- VW4Si3 [I4/mcm], (100) surface: r2SCAN surface energy σ 2.51 J/m²
- monoclinic Al1 C1 Li3 O7 Si1 [P21/m, monoclinic]: HSE06 calculated Eg 7.43 eV
- triclinic Bi2 Ir1 Se5 [P-1, triclinic]: r2SCAN+rVV10 mass density 7.64 g cm⁻³, decomposition energy (negative if stable) 76 meV/atom, cohesive energy 3.63 eV atom⁻¹
- rhombohedral Bi1 Cr1 O6 Sr1 Tc1 [R3, rhombohedral]: r2SCAN B0 156 GPa
- rhombohedral Al2 Ga4 O11 Sr2 [R-3c, rhombohedral]: r2SCANh ΔEf -2.68 eV atom⁻¹
- monoclinic C3 Sr2 [C2/m, monoclinic]: r2SCAN net spin moment 0.00 μ_B/atom
- tetragonal Bi2 O4 Sn1 [P42/mbc, tetragonal]: r2SCAN+rVV10 net spin moment 0.00 μ_B/atom
- cubic H6 Li1 Mn1 Ta1 [F-43m, cubic], (1 1 1) surface plane: r2SCAN surface energy σ 0.60 J/m²
- hexagonal Mo1 P2 Tc1 [P-6m2, hexagonal]: r2SCAN, harmonic r2SCAN frequency of the lowest optical mode at Γ (negative values denote imaginary frequencies) 187 1/cm, highest Γ-point phonon frequency without LO-TO splitting (r2SCAN) 421 1/cm, lowest r2SCAN phonon frequency at zone-boundary points q = G/2 (negative if imaginary) 116 1/cm, r2SCAN imaginary soft-mode frequency (most negative value, 0 if none) 0 1/cm, max. phonon freq. (r2SCAN) 461 1/cm, average phonon frequency ⟨ω⟩ calculated with r2SCAN 283 1/cm
- orthorhombic Bi1 F6 K1 Tl1 [Pmmm, orthorhombic]: r2SCAN mass density 6.38 g cm⁻³, decomposition energy (negative if stable) 42 meV/atom, cohesive energy 3.66 eV atom⁻¹
- GdTi4Fe5 [P4/m], (132) surface: r2SCAN surface energy σ 1.89 J/m²
- rhombohedral Ca6 Li1 Ni3 O12 [R32, rhombohedral]: r2SCAN ΔEf -2.33 eV atom⁻¹